DFT results

UCuAs2 (P4/nmm), (100) surface, 3.9 Å film | PBEsol | specific surface energy 1.27 J/m2